- amorphous SbTeSe (atomic ratio Sb:Te:Se = 5:23:72): r2SCAN static k value 12.543
- amorphous InGeTeSe (atomic ratio In:Ge:Te:Se = 5:8:69:18): r2SCAN static k value 25.957
- amorphous InTeSe (atomic ratio In:Te:Se = 10:57:33): r2SCAN static k value 26.984
- amorphous GaSe (atomic ratio Ga:Se = 16:84): r2SCAN static k value 11.225
- amorphous SbSe3: r2SCAN static k value 15.257
- amorphous Bi25Ta10.7O64.3: r2SCAN (remark: a learned potential made the glass) static k value 30.680
- amorphous Sb25As14Se61: r2SCAN static k value 18.063
- amorphous SbTe (atomic ratio Sb:Te = 15:85): r2SCAN static k value 35.689
- amorphous AsTe (atomic ratio As:Te = 11:89): r2SCAN static k value 35.077
- amorphous SbSe (atomic ratio Sb:Se = 24:76): r2SCAN static k value 14.204
- amorphous GaSbSe (atomic ratio Ga:Sb:Se = 24:9:67): r2SCAN static k value 15.176
- amorphous As38Te62: r2SCAN static k value 23.812
- amorphous As16Sb16S53Se15: r2SCAN static k value 10.675
- amorphous GeTeSe (atomic ratio Ge:Te:Se = 6:83:11): r2SCAN static k value 27.639
- amorphous SbTe (atomic ratio Sb:Te = 11:89): r2SCAN static k value 38.294
- amorphous AsTeSe (atomic ratio As:Te:Se = 14:34:52): r2SCAN static k value 14.178
- amorphous SbSe (atomic ratio Sb:Se = 17:83): r2SCAN static k value 11.311
- amorphous Sb17As11Se61S11: r2SCAN static k value 12.862
- amorphous InTe (atomic ratio In:Te = 16:84): r2SCAN static k value 34.102
- amorphous Ga14.4Bi13.7Te9.9O62: r2SCAN (remark: a learned potential made the glass) static k value 21.703
- amorphous GeAsTe (atomic ratio Ge:As:Te = 25:7:68): r2SCAN (remark: a learned potential made the glass) static k value 22.468
- amorphous AsTe (atomic ratio As:Te = 45:55): r2SCAN static k value 20.263
- amorphous Bi22.3Ta7.5W4.5O65.7: r2SCAN (remark: a learned potential made the glass) static k value 28.854
- amorphous Bi17.4Ta16.1O66.4: r2SCAN (remark: a learned potential made the glass) static k value 27.599
- amorphous SbTeSe (atomic ratio Sb:Te:Se = 17:47:36): r2SCAN static k value 26.044
- amorphous Sb22Te59Se19: r2SCAN static k value 34.102
- amorphous InTe (atomic ratio In:Te = 17:83): r2SCAN static k value 31.465
- amorphous Bi22.9Nb9.1Al4.4O63.6: r2SCAN (remark: a learned potential made the glass) static k value 26.882
- amorphous SbTeSe (atomic ratio Sb:Te:Se = 17:51:32): r2SCAN static k value 34.221
- amorphous In9Se91: r2SCAN static k value 10.481
- amorphous Bi70Nb30 oxide: r2SCAN (remark: a learned potential made the glass) static k value 33.017
- amorphous In13S66Te21: r2SCAN static k value 14.137